{"formula": "InGaZnO4 in a low-density amorphous state at 5.53 g/cm³", "case": "O atom (bonded to 1 Ga and 2 Zn; 3.51 Å from the defect) at an O vacancy holding one H (charge -1; as H on metal; the missing O was bonded to 1 In and 2 Zn; nearest metals Zn at 1.2 Å, In at 1.9 Å, Zn at 2.1 Å, Ga at 3.1 Å and Zn at 3.7 Å)", "xc": "r²SCAN", "remark": "not checked against measurements; a learned potential made the glass; metals trap two of the electrons, and in HSE06 such forms are almost never as stable as charge +1; includes a lasting rearrangement of the glass; without the cell's charged background, about 0.2 eV higher per unit of positive charge; with the core hole its sign may differ", "initial-state chemical shift of the O 1s binding energy from its mean in the defect-free film [eV]": -0.31, "O 1s BE shift (initial state only, same atom, defective minus pristine) [eV]": 0.14}